{"compound": "GeSb2SeTe3", "system": "free-standing 2D crystal, uniaxially strained by -0.5% along a shortest lattice vector", "method": "DFT (PBEsol)", "remark": "doubtful", "CBM depth below vacuum [eV]": 4.75}
{"compound": "In4Te2SeS", "system": "sheet, +1.5% uniaxial strain along a shortest lattice vector", "method": "DFT (PBE)", "remark": "doubtful", "CBM depth below vacuum [eV]": 4.35}
{"compound": "ordered W0.5Mo0.5S1.25Se0.75", "system": "free-standing 2D crystal", "method": "MS2", "remark": "doubtful", "CBM depth below vacuum [eV]": 3.83}
{"compound": "ordered WS1.5Se0.5", "system": "free-standing 2D crystal", "method": "DFT-LDA", "remark": "doubtful", "CBM depth below vacuum [eV]": 3.71}
{"compound": "MoTeSe", "system": "sheet", "method": "HSE06 hybrid DFT", "CBM depth below vacuum [eV]": 3.74}
{"compound": "BiInSe3", "system": "free-standing 2D crystal, biaxial in-plane strain ε = +1.5%", "method": "HSE06 hybrid DFT", "remark": "doubtful", "CBM depth below vacuum [eV]": 4.56}
{"compound": "MoSSe", "system": "free-standing 2D crystal, biaxial in-plane strain ε = +0.5%", "method": "r2SCAN meta-GGA", "remark": "doubtful", "CBM depth below vacuum [eV]": 4.66}
{"compound": "Hf2Se3S", "system": "sheet, +1.6% uniaxial strain along a shortest lattice vector, other dimensions held", "method": "revTPSS", "CBM depth below vacuum [eV]": 5.05}
{"compound": "WMoS4", "system": "sheet, +1.5% uniaxial strain in its plane, at right angles to a shortest lattice vector", "method": "DFT (PBEsol)", "CBM depth below vacuum [eV]": 4.09}
{"compound": "Zr3Cl4F2", "system": "sheet, +1.5% uniaxial strain in its plane, at right angles to a shortest lattice vector", "method": "PW91", "CBM depth below vacuum [eV]": 2.92}
{"compound": "NiClI", "system": "free-standing 2D crystal, biaxial in-plane strain ε = +2.4%", "method": "rSCAN", "remark": "doubtful", "CBM depth below vacuum [eV]": 4.47}
{"compound": "SnScSbSe4", "system": "free-standing 2D crystal", "method": "r2SCAN meta-GGA", "remark": "doubtful", "CBM depth below vacuum [eV]": 4.09}